Computed values

amorphous SiO2 surface bearing 4.1 OH groups per nm², reaction O-H* + ZrCp(NMe2)3 → O-Zr(NMe2)3* + CpH (ZrCp(NMe2)3 = (cyclopentadienyl)tris(dimethylamido)zirconium), at a gas pressure of 10 Pa, in a 1.45 nm² simulation cell; transition-state theory on rev-vdW-DF2//r²SCAN+rVV10 (remark: this method missed its lab check on sticking probabilities; a lower path may exist; includes a surface proton's move; one patch of a glass that a learned potential made; the saddle may be that of another motion; the slab has a lower form; with estimated vibrations); common logarithm of the net per-site reaction rate in s⁻¹ at 150 °C, competition from other reactions ignored -10.5; common logarithm of the net per-site reaction rate in s⁻¹ at 250 °C, competition from other reactions ignored -9.8; common logarithm of the net per-site reaction rate in s⁻¹ at 350 °C, competition from other reactions ignored -9.4; common logarithm of the net per-site reaction rate in s⁻¹ at 450 °C, competition from other reactions ignored -9.0
amorphous Al2O3 surface bearing 7.2 OH groups per nm², reaction O-H* + Mo(NtBu)2(NMe2)2 → O-Mo(NtBu)2(NMe2)* + HNMe2 (Mo(NtBu)2(NMe2)2 = bis(tert-butylimido)bis(dimethylamido)molybdenum) at a full inhibitor layer of ethanol (bound by EtOH + OH* → C2H5O* + H2O; 5.4 per nm²), less one molecule per cell,, at a gas pressure of 10 Pa, in a 1.11 nm² simulation cell; transition-state theory on r²SCAN+rVV10 (remark: not checked against measurements; crowded by its periodic images; from a constrained structure, not a true saddle; one patch of a glass that a learned potential made; the slab has a lower form; the top may be a constrained point on the way into the layer; with estimated vibrations); common logarithm of the net per-site reaction rate in s⁻¹ at 150 °C, competition from other reactions ignored -23.9; common logarithm of the net per-site reaction rate in s⁻¹ at 250 °C, competition from other reactions ignored -20.8; common logarithm of the net per-site reaction rate in s⁻¹ at 350 °C, competition from other reactions ignored -18.7
amorphous Si3N4 film surface with NH2 and NH site densities of 4.3 and 4.3 nm⁻², respectively, reaction Mo(CO)6 → Mo(CO)5* + CO at a full inhibitor layer of acetic acid (bound by AcOH + NH2* → C2H3O2* + NH3; 4.3 per nm²), less one molecule per cell,, at a gas pressure of 10 Pa, in a 1.16 nm² simulation cell; transition-state theory on HSE06-D3(BJ)//r²SCAN+rVV10 (remark: not checked against measurements; its edge-sharing tetrahedra may be unusually reactive; one patch of a glass that a learned potential made; the slab has a lower form; with estimated vibrations); common logarithm of the net per-site reaction rate in s⁻¹ at 150 °C, competition from other reactions ignored -8.7; common logarithm of the net per-site reaction rate in s⁻¹ at 250 °C, competition from other reactions ignored -7.1; common logarithm of the net per-site reaction rate in s⁻¹ at 350 °C, competition from other reactions ignored -6.0
clean Mo(110), reaction Mo(PhEt)2 → C16H19Mo* + H* (by C-H scission; Mo(PhEt)2 = bis(ethylbenzene)molybdenum) at a full inhibitor layer of butanethiol (bound by BuSH → C4H9S* + ½ H2; 5.9 per nm²), less one molecule per cell,, at a gas pressure of 10 Pa, in a 1.54 nm² simulation cell; transition-state theory on optB88-vdW//r²SCAN+rVV10 (remark: not checked against measurements; a structure isn't fully relaxed; an unconfirmed saddle; assumes that the H is carried off; with estimated vibrations); common logarithm of the net per-site reaction rate in s⁻¹ at 150 °C, competition from other reactions ignored -11.9; common logarithm of the net per-site reaction rate in s⁻¹ at 250 °C, competition from other reactions ignored -10.1; common logarithm of the net per-site reaction rate in s⁻¹ at 350 °C, competition from other reactions ignored -8.8
clean W(110), reaction Hf(NMe2)4 → Hf(NMe2)3* + NMe2* (Hf(NMe2)4 = tetrakis(dimethylamido)hafnium) at a full inhibitor layer of ethanethiol (bound by EtSH → C2H5S* + ½ H2; 6.1 per nm²), at a gas pressure of 10 Pa, in a 1.48 nm² simulation cell; transition-state theory on r²SCAN+rVV10 (remark: not checked against measurements; from a constrained structure, not a true saddle; the final products' energy is unknown; the inhibitors move aside, over an unknown barrier; with estimated vibrations); common logarithm of the net per-site reaction rate in s⁻¹ at 150 °C, competition from other reactions ignored -44.7; common logarithm of the net per-site reaction rate in s⁻¹ at 250 °C, competition from other reactions ignored -37.5; common logarithm of the net per-site reaction rate in s⁻¹ at 350 °C, competition from other reactions ignored -32.6
clean Ru(0001), reaction [C2H3O2]* + Ru(cymene)(chd) → [C2H3O2]Ru(cymene)* + chd (Ru(cymene)(chd) = (1,3-cyclohexadiene)(p-cymene)ruthenium) at a full inhibitor layer of acetic acid (bound by AcOH → C2H3O2* + ½ H2; 7.6 per nm²), at a gas pressure of 10 Pa, in a 1.57 nm² simulation cell; transition-state theory on r²SCAN+rVV10 (remark: not checked against measurements; a spectator ligand has slipped on or left its metal; from a constrained structure, not a true saddle; the constraint may raise the top; with estimated vibrations); common logarithm of the net per-site reaction rate in s⁻¹ at 150 °C, competition from other reactions ignored -35.1; common logarithm of the net per-site reaction rate in s⁻¹ at 250 °C, competition from other reactions ignored -28.4; common logarithm of the net per-site reaction rate in s⁻¹ at 350 °C, competition from other reactions ignored -23.9
amorphous HfO2 surface bearing 6.7 OH groups per nm², reaction MoF6 → MoF5* + F* (with one of the surface's O pulled off it and onto the Mo in the product's settled form), at a gas pressure of 10 Pa, in a 1.19 nm² simulation cell; transition-state theory on HSE06-D3(BJ)//r²SCAN+rVV10 (remark: r2SCAN+rVV10 missed its lab check on sticking probabilities; a higher saddle may lie on the way; includes a rearrangement of the surface; one patch of a glass that a learned potential made; other bonds change too); common logarithm of the net per-site reaction rate in s⁻¹ at 150 °C, competition from other reactions ignored 4.2; common logarithm of the net per-site reaction rate in s⁻¹ at 250 °C, competition from other reactions ignored 4.2; common logarithm of the net per-site reaction rate in s⁻¹ at 350 °C, competition from other reactions ignored 4.2; common logarithm of the net per-site reaction rate in s⁻¹ at 450 °C, competition from other reactions ignored 4.1
clean Cu(111), reaction Hf(NMe2)4 → C8H23HfN4* + H* (by C-H scission; Hf(NMe2)4 = tetrakis(dimethylamido)hafnium) at a full inhibitor layer of methanethiol (bound by MeSH → CH3S* + ½ H2; 6.1 per nm²), at a gas pressure of 10 Pa, in a 1.48 nm² simulation cell; transition-state theory on r²SCAN+rVV10 (remark: not checked against measurements; an unconfirmed saddle; assumes that the H is carried off; other bonds change too; the inhibitors move aside, over an unknown barrier; with estimated vibrations); common logarithm of the net per-site reaction rate in s⁻¹ at 150 °C, competition from other reactions ignored -21.2; common logarithm of the net per-site reaction rate in s⁻¹ at 250 °C, competition from other reactions ignored -18.2; common logarithm of the net per-site reaction rate in s⁻¹ at 350 °C, competition from other reactions ignored -16.1
amorphous TiO2 surface bearing 4.1 OH groups per nm², reaction O-H* + Ru(EtCp)2 → O-Ru(EtCp)* + EtCpH (Ru(EtCp)2 = bis(ethylcyclopentadienyl)ruthenium) at a full inhibitor layer of butanethiol (bound by BuSH + OH* → C4H9S* + H2O; 2.7 per nm²), at a gas pressure of 10 Pa, in a 1.46 nm² simulation cell; transition-state theory on rev-vdW-DF2//r²SCAN+rVV10 (remark: not checked against measurements; an unconfirmed saddle; one patch of a glass that a learned potential made; the separated products may be too high; with estimated vibrations); common logarithm of the net per-site reaction rate in s⁻¹ at 150 °C, competition from other reactions ignored -21.1; common logarithm of the net per-site reaction rate in s⁻¹ at 250 °C, competition from other reactions ignored -17.4; common logarithm of the net per-site reaction rate in s⁻¹ at 350 °C, competition from other reactions ignored -14.8
model native oxide of Cu: Cu2O(100), bridging OH coverage 5.6 per nm², reaction O-H* + CoCp(CO)2 → O-Co(CO)2* + CpH (CoCp(CO)2 = dicarbonyl(cyclopentadienyl)cobalt), at a gas pressure of 10 Pa, in a 1.43 nm² simulation cell; transition-state theory on r²SCAN+rVV10 (remark: this method missed its lab check on sticking probabilities; a structure isn't fully relaxed; its electronic state is in doubt; with estimated vibrations); common logarithm of the net per-site reaction rate in s⁻¹ at 150 °C, competition from other reactions ignored -10.2; common logarithm of the net per-site reaction rate in s⁻¹ at 250 °C, competition from other reactions ignored -8.3; common logarithm of the net per-site reaction rate in s⁻¹ at 350 °C, competition from other reactions ignored -7.1; common logarithm of the net per-site reaction rate in s⁻¹ at 450 °C, competition from other reactions ignored -6.3
bare TiN(100) surface, reaction WF6 → WF5* + F* at a full inhibitor layer of aniline (bound by aniline → C6H6N* + ½ H2; 4.5 per nm²), less one molecule per cell,, at a gas pressure of 10 Pa, in a 1.78 nm² simulation cell; transition-state theory on optB88-vdW//r²SCAN+rVV10 (remark: not checked against measurements; from a constrained structure, not a true saddle; the adsorbed precursor is ionized, so this holds only at about one per cell; the rate leaves out the wait in a deeper state, so may be far too fast; the top may be a constrained point on the way into the layer; with estimated vibrations); common logarithm of the net per-site reaction rate in s⁻¹ at 250 °C, competition from other reactions ignored 4.0; common logarithm of the net per-site reaction rate in s⁻¹ at 400 °C, competition from other reactions ignored 3.5; common logarithm of the net per-site reaction rate in s⁻¹ at 550 °C, competition from other reactions ignored 3.1
bare C54-phase TiSi2(001), reaction HfCl4 → HfCl3* + Cl* at a full inhibitor layer of trimethoxy(propyl)silane (bound by Si(nPr)(OMe)3 → SiC5H13O2* + CH3O*; 1.3 per nm²), at a gas pressure of 10 Pa, in a 1.57 nm² simulation cell; transition-state theory on optB88-vdW//r²SCAN+rVV10 (remark: not checked against measurements; from a constrained structure, not a true saddle; the inhibitors move aside, over an unknown barrier; the slab has a lower form; with estimated vibrations); common logarithm of the net per-site reaction rate in s⁻¹ at 150 °C, competition from other reactions ignored 4.2; common logarithm of the net per-site reaction rate in s⁻¹ at 250 °C, competition from other reactions ignored 4.1; common logarithm of the net per-site reaction rate in s⁻¹ at 350 °C, competition from other reactions ignored 4.1
clean Co(0001), reaction [C2H3O2]* + Ru(EtCp)2 → EtCp* + [C2H3O2]Ru(EtCp)* (Ru(EtCp)2 = bis(ethylcyclopentadienyl)ruthenium) at a full inhibitor layer of acetic acid (bound by AcOH → C2H3O2* + ½ H2; 6.8 per nm²), at a gas pressure of 10 Pa, in a 1.47 nm² simulation cell; transition-state theory on r²SCAN+rVV10 (remark: not checked against measurements; a surface atom is drawn up, over an unknown barrier; from a constrained structure, not a true saddle; the final products' energy is unknown; with estimated vibrations); common logarithm of the net per-site reaction rate in s⁻¹ at 150 °C, competition from other reactions ignored -69.5; common logarithm of the net per-site reaction rate in s⁻¹ at 250 °C, competition from other reactions ignored -56.5; common logarithm of the net per-site reaction rate in s⁻¹ at 350 °C, competition from other reactions ignored -47.6
hydroxylated monoclinic ZrO2(-111), with 4.5 bridging OH per nm², reaction O-H* + HfCp2Me2 → O-Hf(C5H5)2Me* + CH4 (HfCp2Me2 = bis(cyclopentadienyl)dimethylhafnium), 1.33 nm² cell, gas at 10 Pa; transition-state theory on r²SCAN+rVV10 (remark: this method missed its lab check on sticking probabilities; includes a rearrangement of the surface); common logarithm of the net per-site reaction rate in s⁻¹ at 150 °C, competition from other reactions ignored 4.1; common logarithm of the net per-site reaction rate in s⁻¹ at 250 °C, competition from other reactions ignored 3.8; common logarithm of the net per-site reaction rate in s⁻¹ at 350 °C, competition from other reactions ignored 3.0; common logarithm of the net per-site reaction rate in s⁻¹ at 450 °C, competition from other reactions ignored 2.3
amorphous Ta2O5 surface bearing 4.7 OH groups per nm², reaction O-[C5H13O2Si]* + HfCl4 → O-HfCl3* + [C5H13O2Si]Cl at a full inhibitor layer of trimethoxy(propyl)silane (bound by Si(nPr)(OMe)3 + H* → SiC5H13O2* + CH4O; 1.6 per nm²), less one molecule per cell,, at a gas pressure of 10 Pa, in a 1.27 nm² simulation cell; transition-state theory on HSE06-D3(BJ)//r²SCAN+rVV10 (remark: not checked against measurements; one patch of a glass that a learned potential made; the slab has a lower form; with estimated vibrations); common logarithm of the net per-site reaction rate in s⁻¹ at 150 °C, competition from other reactions ignored -17.1; common logarithm of the net per-site reaction rate in s⁻¹ at 250 °C, competition from other reactions ignored -11.3; common logarithm of the net per-site reaction rate in s⁻¹ at 350 °C, competition from other reactions ignored -7.4